First-principles data

[DFT-PBE] Zr2SrBaO6 (space group I-42m), (100) facet, 8.8 Å film: electron affinity χ = 2.15 eV
[DFT-PBEsol] magnesium metagermanate (MgGeO3) (space group C2/m), (100) facet, 10.7 Å film: electron affinity χ = 4.62 eV